First-principles data

[r2SCAN+rVV10] freestanding HfO2 membrane with (011) faces and 8 cation layers, derived from the polar oIII polymorph (Pca2_1), polar axis c, with 3 HCl taken up on each face per 37 Å² cell (remark: not checked against measurements; includes the effect of the field from its faces' net charge; it may have no barrier to the lower form; only metastable): excess normal force per unit width per face along the 5.22 Å cell edge (positive in tension) = -1.79 N/m, surface excess stress per side of the slab, at right angles to the 5.22 Å cell axis (negative if compressive) = -2.21 N/m, unsigned excess shear stress τ per film face along the cell's 5.22 Å side = 0.29 N/m